DFT results

PBE0-D3(BJ)//ωB97X-D3(BJ) gives the reactant complex of the gas-phase reaction HN(CH3)2 + Si(OH)3(Si(OH)3) → SiH(OH)3 + Si(OH)3(N(CH3)2) (singlet; second reactant: a molecular model of an oxygen vacancy, which is an Si-Si bond; surface modeled: silica) (remark: not checked against measurements) an enthalpy change from the free reactants at 298 K of -52.7 kJ mol⁻¹.
PW6B95-D3(BJ)//ωB97X-D3(BJ) predicts that the reactant complex of the gas-phase ligand exchange RuCp2 + AlCl3 → RuCpCl + AlCpCl2 (singlet) (remark: not checked against measurements) has an enthalpy change from the free reactants at 298 K of -64.1 kJ mol⁻¹.
ωB97M-V//ωB97X-D3(BJ) gives the product complex of the gas-phase protolysis RuCp2 + HI → RuCpI + CpH (2S+1 = 1) (remark: not checked against measurements) an enthalpy change from the free reactants at 298 K of 21.9 kJ mol⁻¹.
r²SCAN-D4//ωB97X-D3(BJ) predicts that an intermediate minimum on the potential energy surface for the gas-phase ligand exchange TiF4 + Al(CH3)3 → Ti(CH3)F3 + Al(CH3)2F (singlet state, old and new bonds both present) (remark: not checked against measurements) has an enthalpy change from the free reactants at 298 K of -66.9 kJ mol⁻¹.
PW6B95-D3(BJ)//ωB97X-D3(BJ) gives the product complex of the gas-phase ligand exchange Ti(N(CH3)2)4 + AlH3 → TiH(N(CH3)2)3 + AlH2(N(CH3)2) (singlet) (remark: not checked against measurements) an enthalpy change from the free reactants at 298 K of -147.8 kJ mol⁻¹.
r²SCAN-D4//ωB97X-D3(BJ) gives the prereaction complex for the ligand exchange RuF5(g) + Zn(C2H5)2(g) → Ru(C2H5)F4(g) + Zn(C2H5)F(g) (quartet spin state) (remark: not checked against measurements; spin-contaminated) an enthalpy change from the free reactants at 298 K of -173.5 kJ mol⁻¹.
PW6B95-D3(BJ)//ωB97X-D3(BJ) gives the reactant complex of the gas-phase ligand exchange RhCp(CO)2 + Al(CH3)3 → Rh(CH3)(CO)2 + Al(CH3)2Cp (singlet) (remark: not checked against measurements) an enthalpy change from the free reactants at 298 K of -54.0 kJ mol⁻¹.
PW6B95-D3(BJ)//ωB97X-D3(BJ) gives the reactant complex of the gas-phase ligand exchange Ir(Me-amd)(CO)2 + BH3 → IrH(CO)2 + BH2N(C(CH3)(NCH3))(CH3) (singlet; Me-amd: N,N'-dimethylacetamidinate) (remark: not checked against measurements) an enthalpy change from the free reactants at 298 K of -104.6 kJ mol⁻¹.
ωB97M-V//ωB97X-D3(BJ) predicts that the product complex of the gas-phase ligand exchange Cu(acac)2 + SiH2Cl2 → CuH(acac) + SiHCl2OC(CH3)(CHC(CH3)(O)) (doublet; acac: acetylacetonate) (remark: not checked against measurements) has an enthalpy change from the free reactants at 298 K of 5.0 kJ mol⁻¹.
r²SCAN-D4//ωB97X-D3(BJ) gives the reactant complex of the gas-phase reaction CoCp(CO) + cyclo[NHSiH2NHSiH2] → CoH(cyclo[NSiH2NHSiH2])Cp(CO) (triplet; second reactant: a molecular model of a silazane ring of two Si; surface modeled: silicon nitride) (remark: not checked against measurements; a structure keeps a stray imaginary mode) an enthalpy change from the free reactants at 298 K of -48.7 kJ mol⁻¹.
ωB97M-V//ωB97X-D3(BJ) gives the complex of TaHF4 with Al(CH3)2F formed when TaF5 and AlH(CH3)2 exchange ligands in the gas phase (2S+1 = 1) (remark: not checked against measurements) an enthalpy change from the free reactants at 298 K of -157.8 kJ mol⁻¹.
r²SCAN-D4//ωB97X-D3(BJ) gives the prereaction complex for MoCl5(g) + SiF(OSiH3)3(g) → MoCl4F(g) + SiCl(OSiH3)3(g) (doublet; second reactant: a molecular model of a fluoride; surface modeled: silica) (remark: not checked against measurements) an enthalpy change from the free reactants at 298 K of -33.6 kJ mol⁻¹.